Calculated properties

## Ba2Cu3O4F2 in I4/mmm
r2SCAN results
calculated energy gap: 0.21 eV

## RbBiF4 in Pmmn
HSE06 results
calculated energy gap: 6.51 eV

## monoclinic BaWN3 in #5
r2SCAN results
calculated energy gap: 1.08 eV

## orthorhombic Ni5PdGa2 in #55
r2SCAN results
calculated energy gap: 0.00 eV

## orthorhombic NiAsTe in #31
HSE06 results
calculated energy gap: 0.00 eV

## tetragonal BaZn2P2 in #139
HSE06 results
calculated energy gap: 0.54 eV

## La3PuO8 in Cmcm
HSE06 results
calculated energy gap: 3.03 eV

## monoclinic Cu2InTe2S in #9
HSE06 results
calculated energy gap: 0.00 eV